Calculated properties

| Compound | Symmetry | System | Functional | Result |
|---|---|---|---|---|
| GaAlAs2 | R3m | Be substituting for Al (site 2 of 2), 1 in 8 | vdW-DF-cx | calculated widest gap near the Fermi level 0.839 eV; calculated gap between filled and empty levels 0.000 eV |
| Sn2STe | #166 | Sn-site Bi, 1/14 substitution | PBEsol | lattice constant a 4.284 Å; lattice constant c 20.46 Å; mean distance from the doped site to its 6 nearest neighbours 3.017 Å; change in volume per atom 0.427 % |